DFT results

Task: estimate the r2SCAN result for amorphous Si0.61Al0.39OxNy (N/(N+O) = 0.4) (remark: a learned potential made the glass).
Answer: static dielectric constant 7.27